Within GGA-PBEsol, trigonal ordered SnMgS₀.₅Se₁.₅ [P3m1, no. 156] is found to have an E_f of -0.68 eV per atom.
Within GGA-PBEsol, trigonal ordered Hg₀.₅Zn₀.₅Te [P3m1, no. 156] is found to have an E_f of -0.24 eV per atom.
trigonal Y₃As₂Bi [P3̄m1, no. 164] (P3m1-ordered, unlike-pair fraction 33%) was studied in LDA (remark: doubtful: a label or description may not fit the structure that was computed), where its N(E) within ~0.4 eV of EF equals 0.201 states/eV per atom.
tetragonal MnNi₆Cu [P4/mmm, no. 123] was studied in r2SCAN+rVV10, where its magnetic moment equals 0.92 μ_B/atom.
Within mBEEF, LaAgTiO4 [P4/nmm] (at 6 GPa) is found to have a calculated minimum direct energy gap of 2.679 eV.
monoclinic ordered Hf₀.₅Zr₀.₅Ag₄ [C2/m, no. 12] (under uniaxial strain of +3.6% in the [100] direction) was studied in HSE06 (remark: doubtful), where its total energy per atom referenced to zero strain equals 3.796 meV/atom.
Within r²SCAN, tetragonal CaPt₂As [I4̄2d, no. 122] (in the BaPt₂As lattice) is found to have a N(E) within ~0.2 eV of EF of 0.344 states/eV per atom.
Within r²SCAN, ZnSnO3 [R32] (on the lattice of ZnPbO3) is found to have a bulk modulus B of 114 GPa.